First-principles data

| formula | case | theory | remark | result |
|---|---|---|---|---|
| 3-layer stack of InSe in AbbA BccB AbbA stacking | bottom-up stacking notation, uppercase anions, clamped-ion calculation with symmetric dual-gate doping and 300 K carriers | DFT-LDA | not checked against measurements | fraction of carriers in layer 1 from the bottom at a hole density of 0.3×10¹³ cm⁻² 0.26; fraction of carriers in layer 2 from the bottom at a hole density of 0.3×10¹³ cm⁻² 0.48; fraction of carriers in layer 3 from the bottom at a hole density of 0.3×10¹³ cm⁻² 0.26; share of the conduction electrons in layer 1 from the bottom at n2D = 0.3×10¹³ cm⁻² 0.32; share of the conduction electrons in layer 2 from the bottom at n2D = 0.3×10¹³ cm⁻² 0.37; share of the conduction electrons in layer 3 from the bottom at n2D = 0.3×10¹³ cm⁻² 0.32 |
| a 3-layer stack of H-MoTe2 in AbA CaC AbA stacking | sites lettered from the bottom, anions in capitals, doped by two symmetric gates, carriers at 300 K, atoms held fixed | DFT-LDA | not checked against measurements | fraction of carriers in layer 1 from the bottom at a hole density of 0.3×10¹³ cm⁻² 0.28; fraction of carriers in layer 2 from the bottom at a hole density of 0.3×10¹³ cm⁻² 0.43; fraction of carriers in layer 3 from the bottom at a hole density of 0.3×10¹³ cm⁻² 0.28; share of the conduction electrons in layer 1 from the bottom at n2D = 0.3×10¹³ cm⁻² 0.23; share of the conduction electrons in layer 2 from the bottom at n2D = 0.3×10¹³ cm⁻² 0.54; share of the conduction electrons in layer 3 from the bottom at n2D = 0.3×10¹³ cm⁻² 0.23 |
| 3-layer stack of BN in Ab Bc Ab stacking | bottom-up stacking notation, uppercase anions, clamped-ion calculation with symmetric dual-gate doping and 300 K carriers | rev-vdW-DF2 with spin-orbit coupling | not checked against measurements | fraction of carriers in layer 1 from the bottom at a hole density of 0.3×10¹³ cm⁻² 0.46; fraction of carriers in layer 2 from the bottom at a hole density of 0.3×10¹³ cm⁻² 0.07; fraction of carriers in layer 3 from the bottom at a hole density of 0.3×10¹³ cm⁻² 0.46 |
| few-layer WS2 (N = 3, stacking order AbA BcB AbA) | bottom-up stacking notation, uppercase anions, clamped-ion calculation with symmetric dual-gate doping and 300 K carriers | rev-vdW-DF2 | not checked against measurements | fraction of carriers in layer 1 from the bottom at a hole density of 0.3×10¹³ cm⁻² 0.20; fraction of carriers in layer 2 from the bottom at a hole density of 0.3×10¹³ cm⁻² 0.60; fraction of carriers in layer 3 from the bottom at a hole density of 0.3×10¹³ cm⁻² 0.20; share of the conduction electrons in layer 1 from the bottom at n2D = 0.3×10¹³ cm⁻² 0.31; share of the conduction electrons in layer 2 from the bottom at n2D = 0.3×10¹³ cm⁻² 0.38; share of the conduction electrons in layer 3 from the bottom at n2D = 0.3×10¹³ cm⁻² 0.31 |